First-principles data

We ran harmonic transition-state theory on rev-vdW-DF2 on O3* dissociation to O2* and O* on the Ru(0001) surface with 1.3 preadsorbed EtCp ligands per nm² (1.59 nm² surface supercell) (remark: this method missed its lab check on clean surfaces' barriers; an adsorbed state may be short-lived; only a state on top of the layer, and a chemisorbed one may have been missed; no saddle, as the path falls straight to the products; may be too fast, as any rise to the separated fragments isn't counted; a reactant or product has no intact minimum; further bonds break past the saddle) and found that its log10 of the reverse rate constant in s⁻¹ at 300 °C, per site at unit coverages is 2.6. When the conversion of surface-bound Al(CH3)3 and WF6 into surface-bound Al(CH3)3F and WF5 on W(110) is calculated with harmonic transition-state theory on r²SCAN+rVV10//rev-vdW-DF2 (remark: the same calculation in rev-vdW-DF2 missed its lab check on barriers; a pose with a barely broken bond is lower; no saddle, as the path falls straight to the products; further bonds break past the saddle), the log10 of the reverse rate constant in s⁻¹ at 300 °C, per site at unit coverages is -2.2. We ran harmonic transition-state theory on r²SCAN+rVV10//rev-vdW-DF2 on Pt(CH3)(CO)* decomposition to Pt(CH3)* + CO* on an Si-terminated PtSi(011) slab with axes labelled so that b < a < c (remark: the same calculation in rev-vdW-DF2 missed its lab check on barriers) and found that its log10 of the reverse rate constant in s⁻¹ at 300 °C, per site at unit coverages is 8.6. When CH3C* → CH3* + C* on Al-terminated Al3Ti(110) is calculated with harmonic transition-state theory on RPBE//rev-vdW-DF2 (remark: a lower minimum than the products' lies just after the saddle), the log10 of the reverse rate constant in s⁻¹ at 300 °C, per site at unit coverages is 1.9. We ran harmonic transition-state theory on optB88-vdW//rev-vdW-DF2 on SiI2OCH3* → SiIOCH3* + I* on the Si-terminated TaSi2(10-12) surface (remark: the same calculation in rev-vdW-DF2 missed its lab check on barriers; a pose with a barely broken bond is lower; the surface itself rearranges) and found that its log10 of the reverse rate constant in s⁻¹ at 300 °C, per site at unit coverages is 7.4. We ran harmonic transition-state theory on r²SCAN+rVV10//rev-vdW-DF2 on the Langmuir–Hinshelwood step Nb(CH3O)* + H* → Nb* + CH3OH* on Si-terminated NbSi2(10-12) (remark: the same calculation in rev-vdW-DF2 missed its lab check on barriers; the surface itself rearranges; a much lower path may exist) and found that its log10 of the reverse rate constant in s⁻¹ at 300 °C, per site at unit coverages is 6.4. When the dissociation step AlH(N(CH3)3)(ad) → AlH(ad) + N(CH3)3(ad) on the Ir(111) slab is calculated with harmonic transition-state theory on rev-vdW-DF2 (remark: this method missed its lab check on barriers; the barrier may be far too high, as the path may not begin at the reactant's lowest pose), the log10 of the reverse rate constant in s⁻¹ at 300 °C, per site at unit coverages is 6.2. We ran harmonic transition-state theory on r²SCAN+rVV10//rev-vdW-DF2 on Al(CH3CH(CH2)CH3)3* + RhF6* → Al(CH3CH(CH2)CH3)3F* + RhF5* on the Al/Rh-terminated RhAl(110) surface (remark: the same calculation in rev-vdW-DF2 missed its lab check on barriers; no saddle, as the path falls straight to the products; further bonds break past the saddle) and found that its log10 of the reverse rate constant in s⁻¹ at 300 °C, per site at unit coverages is -23.5. We ran harmonic transition-state theory on r²SCAN+rVV10//rev-vdW-DF2 on O2* ⟶ 2 O* on Mo3Si(110) with Si termination (remark: the same calculation in rev-vdW-DF2 missed its lab check on barriers; a lower minimum than the products' lies just after the saddle; it probably has a faster way to split) and found that its log10 of the reverse rate constant in s⁻¹ at 300 °C, per site at unit coverages is -20.3. When the decomposition of surface-bound O2 to 2 surface-bound oxygen atoms on Rh(211) already carrying 16.9 O per nm² (1.07 nm² surface supercell) is calculated with harmonic transition-state theory on r²SCAN+rVV10//rev-vdW-DF2 (remark: the same calculation in rev-vdW-DF2 missed its lab check on clean surfaces' barriers; the surface itself rearranges; an adsorbed state may be short-lived; the layer has a lower arrangement that the search missed; the energy of spin polarization is rev-vdW-DF2's; may include a further rebuilding of the surface; the layer is metastable; the products may have a lower form, or attract; the slab's lower magnetic state isn't used), the log10 of the reverse rate constant in s⁻¹ at 300 °C, per site at unit coverages is 7.6. We ran harmonic transition-state theory on RPBE//rev-vdW-DF2 on the elementary step MoO(NH3)Cl4* → MoOCl4* + NH3* on the Mo/N termination of β-Mo2N(001) (remark: the program warned about an electronic state; only an estimate, as no saddle converged; further bonds break past the saddle) and found that its log10 of the reverse rate constant in s⁻¹ at 300 °C, per site at unit coverages is -0.7. When the reaction Al(CH3CH(CH2)CH3)(acac)* → Al(acac)* + CH3CH(CH2)CH3* on Al/Co-terminated CoAl(110) (acac: acetylacetonate) is calculated with harmonic transition-state theory on r²SCAN+rVV10//rev-vdW-DF2 (remark: the same calculation in rev-vdW-DF2 missed its lab check on barriers; an earlier saddle may be higher; the slab's lower magnetic state isn't used), the log10 of the reverse rate constant in s⁻¹ at 300 °C, per site at unit coverages is 8.1. We ran harmonic transition-state theory on RPBE//rev-vdW-DF2 on the loss of one H atom from adsorbed CH3CH2CH3 to the Al/Sc-terminated Al3Sc(111) surface, leaving CH3CH2CH2* and H* and found that its log10 of the reverse rate constant in s⁻¹ at 300 °C, per site at unit coverages is 3.3 and its log10 of the reactive sticking coefficient at 300 °C is -17.4. When the reaction SiFI3* → SiI3* + F* on Si-terminated NiSi2(111) is calculated with harmonic transition-state theory on RPBE//rev-vdW-DF2 (remark: the path may rise further; only an estimate, as no saddle converged), the log10 of the reverse rate constant in s⁻¹ at 300 °C, per site at unit coverages is -0.2 and the log10 of the reactive sticking coefficient at 300 °C is -12.1. We ran harmonic transition-state theory on RPBE//rev-vdW-DF2 on the reaction CCCCC* → CCC* + C2* on Ni/Si-terminated NiSi(111) and found that its log10 of the reverse rate constant in s⁻¹ at 300 °C, per site at unit coverages is -1.1. When the reaction Ti(N(CH3)2)2Cl2* → Ti(CH3NCH2)(N(CH3)2)Cl2* + H* on Si-terminated C54-TiSi2(111) is calculated with harmonic transition-state theory on RPBE//rev-vdW-DF2 (remark: the barrier may be too low, as DFT didn't follow the whole path), the log10 of the reverse rate constant in s⁻¹ at 300 °C, per site at unit coverages is 9.5 and the log10 of the reactive sticking coefficient at 300 °C is -21.1. We ran harmonic transition-state theory on RPBE//rev-vdW-DF2 on the reaction HCl* + O* → OH* + Cl* on Al-terminated θ-CuAl2(001) (remark: a lower minimum than the products' lies just after the saddle; no saddle, as the path falls straight to the products) and found that its log10 of the reverse rate constant in s⁻¹ at 300 °C, per site at unit coverages is 6.9. We ran harmonic transition-state theory on RPBE//rev-vdW-DF2 on SiI3* → SiI2* + I* on Si-terminated TiSi(210) (b < c < a) (remark: a bond is so stretched that an adsorbate may be little more than its pieces; further bonds break past the saddle) and found that its log10 of the reverse rate constant in s⁻¹ at 300 °C, per site at unit coverages is 9.8. When the reaction cyclo[CH(SiH3)CHCHCHCH]* → (Cp)* + SiH3* on Si-terminated tetragonal MoSi2(112) is calculated with harmonic transition-state theory on optB88-vdW//rev-vdW-DF2 (remark: the same calculation in rev-vdW-DF2 missed its lab check on barriers; the surface itself rearranges; a much lower path may exist), the log10 of the reverse rate constant in s⁻¹ at 300 °C, per site at unit coverages is -1.2. We ran harmonic transition-state theory on r²SCAN+rVV10//rev-vdW-DF2 on the dissociation of Mo(N(CH3)2)4* into Mo(CH3NCH2)(N(CH3)2)3* and H* on Mo(110) with 9.1 preadsorbed C atoms per nm² (1.75 nm² surface supercell) (remark: the same calculation in rev-vdW-DF2 missed its lab check on clean surfaces' barriers; the surface itself rearranges; the layer rearranges into a lower form than its reference; the layer has a lower arrangement that the search missed; counts from the reactant's rearranged layer; may include a further rebuilding of the surface) and found that its log10 of the reverse rate constant in s⁻¹ at 300 °C, per site at unit coverages is -0.6. When the reaction Cu(P(CH3)3)(Cp)* + O* → Cu(cyclo[CCHCHCHCH])(P(CH3)3)* + OH* on Cu(111) is calculated with harmonic transition-state theory on r²SCAN+rVV10//rev-vdW-DF2 (remark: the same calculation in rev-vdW-DF2 missed its lab check on barriers), the log10 of the reverse rate constant in s⁻¹ at 300 °C, per site at unit coverages is 1.3. We ran harmonic transition-state theory on RPBE//rev-vdW-DF2 on Cl loss from adsorbed cyclo[C(CH3)(SiCl2)CHCHCHCH] to give adsorbed cyclo[C(CH3)(SiCl)CHCHCHCH] and adsorbed Cl on Sc/Si-terminated ScSi(010) (axes ordered c < a < b) (remark: the program warned about an electronic state; a lower minimum than the products' lies just after the saddle) and found that its log10 of the reverse rate constant in s⁻¹ at 300 °C, per site at unit coverages is 13.1. When the reaction Ru(chd)(CO)3* → Ru(chd)(CO)2* + CO* on Al-terminated RuAl(100) (chd: 1,3-cyclohexadiene) is calculated with harmonic transition-state theory on optB88-vdW//rev-vdW-DF2 (remark: the same calculation in rev-vdW-DF2 missed its lab check on barriers; DFT didn't follow the whole path), the log10 of the reverse rate constant in s⁻¹ at 300 °C, per site at unit coverages is -3.7 and the log10 of the reactive sticking coefficient at 300 °C is 0.0. When SiH3OC(CH3)(CHC(CH3)(O))* → SiH2OC(CH3)(CHC(CH3)(O))* + H* on Pt(111) is calculated with harmonic transition-state theory on rev-vdW-DF2 (remark: this method missed its lab check on barriers; it probably has a faster way to split; the saddle is mainly another motion than the bond's breaking), the log10 of the reverse rate constant in s⁻¹ at 300 °C, per site at unit coverages is -3.1 and the log10 of the reactive sticking coefficient at 300 °C is 0.0.